Calculated properties

| formula | space group | system | theory | remark | result |
|---|---|---|---|---|---|
| 5-atom Mo nucleus on low-cristobalite SiO2(101) covered with 4.9 NH2 per nm² | - | energetically preferred flat adsorption geometry | r2SCAN+rVV10 | may include a change of the surface itself; the surface is metastable, as it has a lower form | shortest Mo-Mo distance in the cluster 2.12 Å; d_min to surface N 2.23 Å; cluster net charge from Bader analysis 0.21 e; Hirshfeld net spin population N↑ − N↓ of the cluster 0.0 μB; adhesion energy relative to the free cluster frozen in its supported geometry (positive = bound) 3.23 eV |
| amorphous HfO2 with 6.7 OH per nm² | - | full inhibitor layer of acetic acid (bound by AcOH + OH* → C2H3O2* + H2O), 1.19 nm² cell, 6.7 molecules per nm² | ωB97M-V//r2SCAN+rVV10 | r2SCAN+rVV10 missed its lab check on layers' densities and losses; one patch of a glass that a learned potential made | average reaction energy per molecule -0.40 eV; energy change on re-adsorption of the most loosely bound inhibitor molecule -0.18 eV |
| C | Fd-3m | Nb on C's site, charge +1, Nb relaxed off the site, no free-carrier scattering, 1e20 defects/cm³, 300 K, relaxation-time approximation | r2SCAN + T-matrix and Boltzmann transport | this method missed its lab check on dopants that give free carriers | vibrational frequency below which modes carry 50% of the phonon heat flux 5.4 THz; phonon mean free path ℓ at which the normalised accumulated κ is 50% 340 nm |
| gas-phase reaction Sn(OMe)2 → Sn(OMe) + OMe | - | - | a collision-limit estimate on PBE0-D3(BJ) | not checked against measurements | log10(k∞,max/s⁻¹) at 200 °C -17.3; log10(k∞,max/s⁻¹) at 300 °C -11.1; log10(k∞,max/s⁻¹) at 400 °C -6.7 |